PBEsol ΔSCF on r2SCAN geometries predicts that an O atom (bonded to 1 Al at 1.82 Å, 2 Ti at 1.99 to 2.23 Å and 1 Hf at 2.08 Å; 1.0 Å outside the electrode's outer plane) in a stack of Ti3AlC(001)/amorphous HfO2/Ti3AlC(001) (remark: atoms' shifts narrowly missed their lab check; one small model of the interface; the stack's own moments are left out; the shift's zero is unsure by a few tenths of an eV) has an O 1s binding energy shift relative to the average in amorphous HfO2 at 3 to 5.5 Å from the metal of -0.25 eV, an initial-state shift of the oxygen 1s binding energy from its average in the amorphous HfO2 at distances of 3 to 5.5 Å from the metal of -0.02 eV and an O 1s final-state shift vs. the mean BE in a-HfO2 at 3–5.5 Å from the metal of -0.23 eV.

LAK ΔSCF on r2SCAN geometries predicts that the O atom (of those within 4 Å) whose 1s level changes most at an O vacancy (charge +2) in amorphous InGaZnO4 with a low mass density of 5.53 g cm⁻³ (remark: not checked against measurements; a learned potential made the glass; without the cell's charged background, about 0.2 eV higher per unit of positive charge; some sites include a lasting rearrangement of the glass) has a mean O 1s core-level binding-energy shift over the 4 sites bonded to 1 In, 1 Ga and 2 Zn (relative to the O mean in the defect-free film) of 0.45 eV.

LAK ΔSCF on r2SCAN geometries gives an O atom (neighbours Ga at 1.86 Å (which has 4 O), Ga at 1.88 Å (4 O), Zn at 1.95 Å (4 O); 2.41 Å from the defect) at an O vacancy holding one H (charge +1; as H on metal; the missing O was bonded to 2 In, 1 Ga and 1 Zn; nearest metals In at 2.1 Å, In at 2.2 Å, Ga at 2.2 Å, Zn at 2.6 Å and Zn at 3.6 Å) in amorphous In-Ga-Zn oxide (In:Ga:Zn = 1:3:2) (remark: not checked against measurements; a learned potential made the glass; without the cell's charged background, about 0.2 eV higher per unit of positive charge) an O 1s core-level binding energy shift relative to the O average in the defect-free film of 0.43 eV.

LAK ΔSCF on r2SCAN geometries predicts that an O atom (neighbours Ga at 1.86 Å (which has 5 O), Ga at 1.89 Å (4 O), Ga at 1.89 Å (4 O)) in amorphous form of Ga2O3 (defect-free, quenched sample 3) (remark: not checked against measurements; a learned potential made the glass) has an O 1s core-level binding energy shift relative to the O average in the defect-free film of 0.46 eV.

PBEsol ΔSCF on r2SCAN+rVV10 geometries predicts that an O atom (bonded to Ru, and to 3 Ru of the surface; one of 2 alike) of intact adsorbed RuO4 on (2×2)-O_hcp/Ru(0001) at θ_O = 0.25 (coverage 0.99 per nm²) (remark: not checked against measurements; partly dissociated, with a bond stretched by over 18%; at best metastable, as a reacted form is lower) has an O 1s BE shift (after adding the work function of the surface without adsorbates, reference: O attached to Ru in RuO4 vapor) of -3.44 eV.

HSE06 ΔSCF on r2SCAN+rVV10 geometries predicts that an O atom (in O3; bonded to 2 O) of reacted O3 (turned into CH3O3 (with CH3 from the slab, on Si)) on TMS-functionalized α-cristobalite SiO2(101) with 2.4 O-TMS and 2.4 OH per nm² (coverage 0.61 per nm²) (remark: not checked against measurements; one of several forms of this termination; other products may be lower; less sure, as electrons probably drifted into a level that the hole pulls down) has a ΔBE(O 1s) vs. O bonded to O in O3(g) of -1.76 eV.

PBEsol ΔSCF on r2SCAN+rVV10 geometries predicts that an O atom (bonded to O and 3 Mg of the surface) of reacted atomic O (turned into HO2 (with OH from the slab, on Mg)) on hydroxyl-covered MgO(111) bearing 13.1 bridge-bonded OH per nm² (coverage 1.09 per nm²) (remark: not checked against measurements; other products may be lower; less sure, as electrons probably drifted into a level that the hole pulls down) has a shift in O 1s core ionisation energy relative to oxygen attached to 2 H in H2O gas of -4.93 eV.

PBEsol ΔSCF on r2SCAN+rVV10 geometries gives an O atom (in CO2; bonded to C; accepting 2 H bonds from N) of reacted CO2 (turned into CH2NO2 (with NH2 from the slab, on Si)) on amorphous Si3N4 with 4.3 NH2 and 4.3 NH per nm² (coverage 0.86 per nm²) (remark: not checked against measurements; one small patch, and a learned potential made the glass; the surface is metastable, as it has a lower form; other products may be lower) an O 1s XPS chemical shift referenced to the O atom bonded to C in the free CO2 molecule of -5.16 eV.

r2SCAN ΔSCF on HSE06 geometries predicts that an O atom (bonded to 3 Si at 1.81 to 1.85 Å; 4.5 Å from the defect's centre; 0.5 Å into the amorphous SiO2 from the interface) at an O vacancy (charge +1; spin moment 1 μB; 0.6 Å into the amorphous SiO2 from the interface) in a stack of SiO2/4H-SiC(11-20) interface (remark: atoms' shifts narrowly missed their lab check; one small model of the interface; the mean of any spin-split line) has an O 1s core-level shift with respect to the mean binding energy in the interior of a-SiO2 without the defect of 1.67 eV.

PBEsol ΔSCF on r2SCAN+rVV10 geometries gives an O atom (in CO; bonded to C) of reacted COS (split into CO (on Co) and S (on Co and Si)) on clean CoSi2(111) surface with Si–Co–Si trilayer termination (coverage 0.91 per nm²) (remark: not checked against measurements; other products may be lower) an O 1s BE shift (after adding the work function of the surface without adsorbates, reference: O attached to C in COS vapor) of -3.17 eV.

HSE06 ΔSCF on r2SCAN geometries gives an O vacancy (V_O) in zircon-type hafnium orthosilicate (charge +2, atom: O with 2 Si at 1.65 to 1.76 Å and 1 Hf at 2.29 Å, 4.2 Å from the defect) (remark: such values missed their lab check) an E_B(O 1s) − E_B(O 1s, perfect crystal) of 1.80 eV.

PBEsol ΔSCF on HSE06 geometries gives an O atom (bonded to 1 Al at 1.80 Å and 2 In at 2.05 to 2.13 Å; 0.2 Å into the InAs from the interface) in a stack of Al2O3/InAs(001) stack (In-terminated substrate) (remark: atoms' shifts narrowly missed their lab check; one small model of the interface; includes this model's interface dipole) an O 1s core-level shift with respect to the mean binding energy in the a-Al2O3 interior of -1.24 eV, an initial-state O 1s CLS (vs. a-Al2O3 interior average) of 0.06 eV and a screening contribution to the O 1s binding energy shift relative to the average in the amorphous Al2O3 interior of -1.30 eV.

HSE06 ΔSCF on r2SCAN geometries predicts that an O atom (neighbours In at 2.17 Å (which has 5 O), In at 2.18 Å (4 O), In at 2.25 Å (6 O), In at 2.51 Å (6 O); 2.57 Å from the defect) at an O vacancy holding one H (charge +1; as H on metal; the missing O was bonded to 3 In; nearest metals In at 2.0 Å, In at 2.1 Å, In at 2.5 Å, Ga at 3.2 Å and In at 3.5 Å) in amorphous In-Ga-O with In:Ga = 1:1 (remark: not checked against measurements; a learned potential made the glass; without the cell's charged background, about 0.2 eV higher per unit of positive charge) has an O 1s core-level binding energy shift relative to the O average in the defect-free film of 0.07 eV.

r2SCAN ΔSCF on HSE06+D3(BJ) geometries predicts that an O atom (bonded to 5 Hf at 2.13 to 2.79 Å; 2.3 Å from the defect's centre; 6.1 Å into the amorphous HfO2 from the interface) at an O vacancy (charge +2; 6.1 Å into the amorphous HfO2 from the interface) in a stack of amorphous HfO2 on monolayer MoS2 (remark: atoms' shifts narrowly missed their lab check; one small model of the interface; includes a wider rearrangement of the stack) has an O 1s core-level shift with respect to the mean binding energy in the interior of a-HfO2 without the defect of 0.45 eV.

r2SCAN ΔSCF gives an O atom (of a hydroxyl; neighbours Ga at 1.85 Å (which has 4 O), In at 2.11 Å (6 O); H at 1.003 Å; 1.0 Å from the defect) at interstitial H (charge +1; as a hydroxyl; nearest metals Ga at 2.5 Å, Ga at 2.5 Å, In at 2.6 Å, Ga at 2.9 Å and Ga at 3.3 Å) in amorphous oxide with a metal composition of In:Ga:Zn = 1:2:1 (remark: a learned potential made the glass; without the cell's charged background, about 0.2 eV higher per unit of positive charge) an O 1s core-level binding energy shift relative to the O average in the defect-free film of 0.98 eV.

r2SCAN ΔSCF on HSE06 geometries gives an O atom (bonded to 3 Al at 1.80 to 2.04 Å and 1 In at 2.15 Å; 4.6 Å from the defect's centre; 1.4 Å into the amorphous Al2O3 from the interface) at an O vacancy (charge +2; 4.5 Å into the amorphous Al2O3 from the interface) in a stack of Al2O3/cation-terminated In0.5Ga0.5As(001) (remark: atoms' shifts narrowly missed their lab check; one small model of the interface; the alloy is an ordered stand-in) an O 1s CLS vs. the same atom with the defect absent of 1.31 eV.

r2SCAN ΔSCF on r2SCAN+rVV10 geometries predicts that an O atom (in CH3O3S; bonded to S; accepting an H bond from O; one of 2 alike) of reacted MeSO3H (split into CH3O3S (on Al) and H (on O)) on amorphous Al2O3 with 7.2 OH per nm² (coverage 0.90 per nm²) (remark: not checked against measurements; one small patch, and a learned potential made the glass; the surface is metastable, as it has a lower form; other products may be lower) has a chemical shift ΔE_b of the O 1s photoelectron line against S-bonded O in methanesulphonic acid vapour of -1.00 eV, an initial-state part of the O 1s shift (relative to O bonded to S in gaseous MeSO3H) of 0.07 eV and a final-state (screening) part of the O 1s shift (relative to O bonded to S in gaseous MeSO3H) of -1.07 eV.

r2SCAN ΔSCF predicts that a complex of H in an interstitial position and H in an interstitial position (H_i–H_i) in monoclinic hafnia (P21/c) (charge 0, atom: O with 3 Hf at 2.03 to 2.17 Å, 1.9 Å from the defect) (remark: such values missed their lab check) has an oxygen 1s core-electron binding energy minus its value at the same site in the defect-free lattice of -0.15 eV, an O 1s core-level binding energy shift relative to the average over O sites in the perfect crystal of -0.39 eV, an initial-state O 1s binding-energy shift with respect to the corresponding site in the pristine crystal of -0.08 eV and a final-state contribution to the O 1s core-level shift relative to the same site in the perfect crystal of -0.07 eV.

HSE06 ΔSCF gives an O atom (bonded to 2 Hf at 2.01 to 2.12 Å and 1 Al at 2.04 Å; 2.3 Å from the defect's centre; 1.0 Å into the amorphous HfO2 from the interface) at an O vacancy (charge 0; 1.0 Å into the amorphous Al2O3 from the interface) in a stack of amorphous HfO2 film on amorphous Al2O3 (remark: atoms' shifts narrowly missed their lab check; one small model of the interface) an O 1s CLS vs. the same atom with the defect absent of 0.03 eV.

LAK ΔSCF on r2SCAN geometries predicts that an O atom (bonded to 2 Ti at 2.12 to 2.32 Å and 2 Zr at 2.13 to 2.17 Å; 2.9 Å from the defect's centre; 1.6 Å into the orthorhombic Hf0.5Zr0.5O2 from the electrode's outer plane that the polarization points towards) at Al on Ti's site (in the electrode's outer plane that the polarization points towards) in a stack of orthorhombic-phase Hf0.5Zr0.5O2 with TiN(111) top and bottom electrodes (remark: atoms' shifts narrowly missed their lab check; one small model of the interface; includes a wider rearrangement of the stack; atoms move off their sites; the stack's own moments are left out) has an O 1s CLS vs. the same atom with the defect absent of -0.36 eV.

HSE06 ΔSCF predicts that an O atom (bonded to 2 Si at 1.62 to 1.64 Å with an angle of 133°; 3.4 Å from the defect's centre; 3.0 Å into the amorphous SiO2 from the interface) at an O vacancy (charge 0; 0.7 Å into the amorphous SiO2 from the interface) in a stack of SiO2 on Si0.75Ge0.25(001) strained to Si (remark: atoms' shifts narrowly missed their lab check; one small model of the interface; the alloy is an ordered stand-in) has an O 1s core-level shift with respect to the mean binding energy in the interior of a-SiO2 without the defect of -0.19 eV.

HSE06 ΔSCF on r2SCAN geometries gives Ga replacing Hf (Ga_Hf) in HZO (Pc) (polar orthorhombic phase, Hf and Zr in alternate (001) planes, charge -1, atom: O with 1 Ga at 2.10 Å, 2 Zr at 2.11 to 2.26 Å and 1 Hf at 2.29 Å, 2.1 Å from the defect) (remark: such values missed their lab check) an oxygen 1s core-electron binding energy minus its value at the same site in the defect-free lattice of -0.50 eV and an O 1s core-level binding energy shift relative to the average over O sites in the perfect crystal of -0.25 eV.

r2SCAN ΔSCF on r2SCAN+rVV10 geometries gives an O atom (in C3H5O2; bonded to C, and to Ti of the surface; one of 2 alike) of reacted EtCOOH (split into C3H5O2 (on Ti) and H (on Ti)) on TiN(100) (clean surface) (coverage 0.86 per nm²) (remark: not checked against measurements; other products may be lower) a core-level O 1s binding-energy shift (relative to O bonded to C in gaseous EtCOOH, after adding the adsorbate-free surface's work function) of -3.31 eV, an initial-state part of the O 1s shift (relative to O bonded to C in gaseous EtCOOH, after adding the adsorbate-free surface's work function) of -0.44 eV and a final-state (screening) part of the O 1s shift (relative to O bonded to C in gaseous EtCOOH, after adding the adsorbate-free surface's work function) of -2.87 eV.

HSE06 ΔSCF predicts that an O atom (bonded to 2 Si at 1.65 Å with an angle of 141°; 6.2 Å into the amorphous SiO2 from the interface at the metal face (0001) of Al0.25Ga0.75N) in a stack of SiO2/Al0.25Ga0.75N structure with polar interfaces (remark: atoms' shifts narrowly missed their lab check; one small model of the interface) has an O 1s core-level shift with respect to the mean binding energy in the a-SiO2 interior of 0.20 eV.

LAK ΔSCF on r2SCAN geometries gives an O atom (neighbours Zn at 1.97 Å (which has 5 O), Zn at 1.98 Å (4 O), Zn at 2.02 Å (5 O), In at 2.21 Å (6 O)) in amorphous In-Zn-O with In:Zn = 1:3 (defect-free, quenched sample 1) (remark: not checked against measurements; a learned potential made the glass) an O 1s core-level binding energy shift relative to the O average in the defect-free film of -0.32 eV.

r2SCAN ΔSCF on r2SCAN+rVV10 geometries predicts that an O atom (bonded to H and C, and to Ti of the surface) of intact adsorbed acetylacetone (enol) on bare C54-TiSi2(001) (coverage 0.64 per nm²) (remark: not checked against measurements; the thin slab distorts; the surface is metastable, as it has a lower form) has a core-level O 1s binding-energy shift (relative to O bonded to H and C in gaseous Hacac, after adding the adsorbate-free surface's work function) of -1.65 eV, an initial-state part of the O 1s shift (relative to O bonded to H and C in gaseous Hacac, after adding the adsorbate-free surface's work function) of 0.88 eV and a final-state (screening) part of the O 1s shift (relative to O bonded to H and C in gaseous Hacac, after adding the adsorbate-free surface's work function) of -2.53 eV.

r2SCAN ΔSCF on r2SCAN+rVV10 geometries gives an O atom (bonded to C, and to Si of the surface) of intact adsorbed acetylacetone (enol) on bare Si(100) in the p(2×2) buckled-dimer reconstruction (coverage 0.85 per nm²) (remark: not checked against measurements; at best metastable, as a reacted form is lower) an O 1s binding energy minus that of O bonded to C in gaseous acetylacetone of -0.25 eV, an initial-state part of the O 1s shift (relative to O bonded to C in gaseous Hacac) of 1.56 eV and a final-state (screening) part of the O 1s shift (relative to O bonded to C in gaseous Hacac) of -1.81 eV.

PBEsol ΔSCF on r2SCAN geometries predicts that Rh replacing Sn (Rh_Sn) in rutile stannic oxide (charge -1, atom: O with 2 Sn at 2.03 to 2.04 Å and 1 Rh at 2.05 Å, 2.1 Å from the defect) (remark: such values missed their lab check) has an E_B(O 1s) − E_B(O 1s, perfect crystal) of -0.63 eV.

HSE06 ΔSCF on r2SCAN geometries gives an O atom (neighbours Zn at 1.95 Å (which has 4 O), Zn at 1.96 Å (5 O), In at 2.14 Å (4 O), In at 2.62 Å (6 O); 2.73 Å from the defect) at interstitial H (charge -1; as H on metal; nearest metals In at 1.8 Å, Zn at 2.3 Å, Zn at 2.6 Å, Zn at 2.7 Å and In at 3.2 Å) in amorphous In-Zn-O with In:Zn = 1:1 (remark: not checked against measurements; a learned potential made the glass; usually not the lowest form at this charge; without the cell's charged background, about 0.2 eV higher per unit of positive charge) an O 1s core-level binding energy shift relative to the O average in the defect-free film of -0.42 eV.

PBEsol ΔSCF on r2SCAN+rVV10 geometries gives an O atom (bonded to H, and to Si of the surface) of intact adsorbed OH on bare Pnma-NiSi(010) (shortest cell edge along b) (coverage 0.89 per nm²) (remark: not checked against measurements; the thin slab distorts; the surface is metastable, as it has a lower form) a shift in O 1s core ionisation energy (binding energy plus adsorbate-free surface work function) relative to oxygen attached to 2 H in H2O gas of -3.67 eV.

LAK ΔSCF on r2SCAN geometries gives an O atom (neighbours In at 2.07 Å (which has 5 O), In at 2.11 Å (5 O), In at 2.18 Å (6 O)) in amorphous oxide with a metal composition of In:Ga:Zn = 2:1:1 (defect-free, quenched sample 1) (remark: not checked against measurements; a learned potential made the glass) an O 1s core-level binding energy shift relative to the O average in the defect-free film of -0.49 eV.

PBEsol ΔSCF on r2SCAN geometries gives an O atom (bonded to 4 Hf at 2.18 to 2.33 Å; 2.2 Å from the defect's centre; 4.6 Å into the amorphous HfO2 from the electrode's outer plane) at an O vacancy (3.3 Å into the amorphous HfO2 from the electrode's outer plane) in a stack of amorphous HfO2 sandwiched between two Ru(0001) electrodes (remark: atoms' shifts narrowly missed their lab check; one small model of the interface; the stack has a lower, rebuilt form) an O 1s CLS vs. the same atom with the defect absent of 0.28 eV, a contribution of initial-state effects to the oxygen 1s XPS shift compared with the same atom without the defect of 0.49 eV and a ΔE_B^final(O 1s), screening term only, vs. the same atom without the defect of -0.21 eV.